First-principles data

CaSb in R3m, (11-20) slab, 9.7 Å thick by HISS -> CBM depth below vacuum 3.6 eV